{"compound": "hexagonal VNbCP", "space_group": "P6̄m2, #187", "system": "-0.8% isotropic strain within the (101̄0) plane", "method": "PET-MAD-S 1.6 (machine-learned potential)", "volume per atom [Å³/atom]": 12.3}
{"compound": "monoclinic ordered Si₀.₃₇₅Ge₀.₆₂₅", "space_group": "Cm, #8", "method": "PET-MAD-S 1.6 (machine-learned potential)", "volume per atom [Å³/atom]": 21.8}